{"formula": "InGaZnO4 (amorphous, low density, 4.75 g/cm³)", "case": "O atom (bonded to 1 In, 1 Ga and 1 Zn; 3.28 Å from the defect) at interstitial H (charge +1; as a hydroxyl; nearest metals In at 2.8 Å, In at 2.8 Å, Ga at 2.8 Å, In at 2.9 Å and Ga at 2.9 Å)", "xc": "DFT-r2SCAN", "remark": "not checked against measurements; a learned potential made the glass; without the cell's charged background, about 0.2 eV higher per unit of positive charge; with the core hole its sign may differ", "initial-state chemical shift of the O 1s binding energy from its mean in the defect-free film [eV]": 0.18, "initial-state contribution to the O 1s binding energy shift, referenced to the same atom with no defect present [eV]": 0.10}